a shorted capacitor of wurtzite Al0.67Sc0.33N (0001) between Pt(111) electrodes, 8 cation planes thick, ordered alloy with zigzag chains of the rarer cation, fcc Pt strained to fit the film, abrupt single-domain model, polarized from bottom to top, with one added H atom in the layer of cation plane 6 from the bottom, one per 55 Å², neutral cell; LDA on r²SCAN+rVV10 geometries (remark: not checked against measurements); energy to add one H relative to H<sub>2</sub> at 0 K, uncorrected: 0.16 eV